Simulation summary

TaScSb2Cl2 in P2/m, pressure: 8 GPa | PBE+D3(BJ) | a-axis length: 6.165 Å | b: 3.047 Å | cell parameter along the c axis: 6.432 Å | D_calc: 7.443 g/cm3 | average distance from each atom to its closest neighbor: 2.588 Å | shortest Cl–X distance (X in the first shell): 2.480 Å
O3-RhNaO2, -0.75% isotropic strain within the (0001) plane | PBEsol | lattice strain Δd/d0 of the (0001) planes: 0.700 %
NbTiSi4 in Amm2 | revPBE | average DOS within approximately ±0.2 eV of the Fermi level: 0.414 states/eV per atom
AlAsO4 in P3_121, +1.5% isotropic strain within the (0001) plane | PBEsol | a-axis length: 5.126 Å | cell parameter along the c axis: 11.26 Å | D_calc: 3.226 g/cm3 | average distance from each atom to its closest neighbor: 1.707 Å | shortest Al–X distance (X in the first shell): 1.758 Å | longest Al bond length in the first coordination shell: 1.761 Å; vs experimental value: unstrained AlAsO4 (alarsite, P3121): density 3.32 g/cm³; unstrained AlAsO4 (hexagonal, P3121): a = 5.04, c = 11.24 Å
AlTaN in P4/nmm | PBEsol | volume per atom: 13.0 A^3/atom
Ga2NbSc in P4/mmm | PBEsol | E_form: -0.44 eV/atom
Sn3Ge4Si3 in Cm | PBEsol | volume per atom: 24.9 A^3/atom
Fe2Cd4Se3Te3 in Pm | SevenNet-l3i5 (machine-learned potential) | Voigt–Reuss–Hill shear modulus: 12.20 GPa | E_Hill: 33.49 GPa
CoPdSi2 in P2_1/m, uniaxial ε_[100] = +2.25%, ε⊥ = 0 | PBE | average distance from each atom to its closest neighbor: 2.339 Å | shortest Si–X distance (X in the first shell): 2.282 Å | longest Si bond length in the first coordination shell: 2.620 Å
ScLuO2Cl2 in P4mm | PBE+D3(BJ) | lowest optical-branch frequency at the BZ center (negative for an imaginary mode): 53.66 cm⁻¹ | ⟨ε∞⟩: 4.369 | n∞ (orientational average): 2.090 | optical birefringence (extraordinary minus ordinary): -0.163
MoSnS2Se2 in P-6m2, +1% isotropic strain within the (0001) plane | LDA (remark: without LO-TO splitting) | highest-frequency Γ mode without LO–TO splitting: 355 cm⁻¹
Ni4CdZnO8 in F-43m, same cell size and shape as ZnCdRh4O8 | PBEsol | average DOS within approximately ±0.4 eV of the Fermi level: 0.539 states/eV per atom | spin polarisation near the Fermi level: 72.54 % | largest atomic spin magnetic moment: 0.754 Bohr magnetons
Ag6O2ClBr in P4/mmm | r²SCAN (remark: doubtful: it includes the strain energy of another functional's geometry) | E_form: -0.26 eV/atom
LiAsF6 in R-3, sheared by +2.25% between the [11-20] and [1-100] axes | HSE06 | theoretical bandgap energy: 7.55 eV
BiNbLi2O6 in R3, uniaxial strain ε = +2% along [0001] | MACE-MPA-0 (machine-learned potential) | ΔE vs. the undeformed cell: 1.765 meV per atom | uniaxial tensile stress (negative in compression): 2.250 GPa
WHfTe8 in P422 | MACE-MPA-0 (machine-learned potential) | elastic tensor component C44: 19.56 GPa